DFT results

We ran DFT (PBEsol) on a lone Fe ad-atom on Cu(100) (remark: the same calculation in r2SCAN+rVV10 missed its lab check on metal adatoms) and found that its adsorption energy relative to the free atom (negative = bound) is -3.566 eV.
We ran RPBE on isolated Au(ads) on biaxially strained Ru(0001) (ε = −1.5%, compressive) (remark: the same calculation in r2SCAN+rVV10 missed its lab check on metal adatoms) and found that its adsorption energy relative to the free atom (negative = bound) is -2.712 eV.
We ran r2SCAN+rVV10 on a lone Re ad-atom on Ni(111) (remark: this method missed its lab check on metal adatoms; functionals disagree on its spin) and found that its adsorption energy relative to the free atom (negative = bound) is -4.354 eV.
When a single Cu adatom on Pt(111) with a quarter monolayer of C is calculated with DFT (PBEsol) (remark: the same calculation in r2SCAN+rVV10 missed its lab check on metal adatoms; the added element's arrangement is assumed), the adsorption energy relative to the free atom (negative = bound) is -3.484 eV.
We ran RPBE on a lone Re ad-atom on Ta(110) (remark: the same calculation in r2SCAN+rVV10 missed its lab check on metal adatoms) and found that its adsorption energy relative to the free atom (negative = bound) is -6.339 eV.
We ran r2SCAN+rVV10 on a single Os adatom on Al(111) (remark: this method missed its lab check on metal adatoms; it's partly embedded in the top layer) and found that its adsorption energy relative to the free atom (negative = bound) is -5.887 eV.
We ran r2SCAN+rVV10 on a single Ir adatom on Ag(111) under 3% of biaxial compression (remark: this method missed its lab check on metal adatoms; functionals disagree on its spin) and found that its adsorption energy relative to the free atom (negative = bound) is -3.169 eV.
When a single Zn adatom on monolayer h-BN is calculated with HSE06+D3(BJ)//r2SCAN+rVV10 (remark: the same calculation in r2SCAN+rVV10 missed its lab check on metal adatoms), the adsorption energy relative to the free atom (negative = bound) is -0.227 eV.